Calculated properties

Crystal, System, Functional, Remark, Result
amorphous In-Ga oxide (In:Ga = 2:1), "O atom (bonded to 4 In; 3.00 Å from the defect) at interstitial H (charge +1; as a hydroxyl; nearest metals In at 2.4 Å, In at 2.6 Å, In at 2.7 Å, In at 2.7 Å and Ga at 2.9 Å)", DFT-r2SCAN, "not checked against measurements; a learned potential made the glass; without the cell's charged background, about 0.2 eV higher per unit of positive charge; with the core hole its sign may differ", "O 1s BE shift (initial state only) vs. mean O BE of the defect-free film -0.21 eV; ΔE_B(O 1s, initial state) with respect to the same site in the defect-free cell 0.08 eV"
one Hf atom on free-standing graphene with a single C vacancy whose 3 rim atoms are replaced by N, -, HSE06+rVV10 on r²SCAN+rVV10 geometries, not checked against measurements; assumes that the spin changes freely; leaving the opening costs more, energy barrier for passing through the monolayer from the landing site 2.13 eV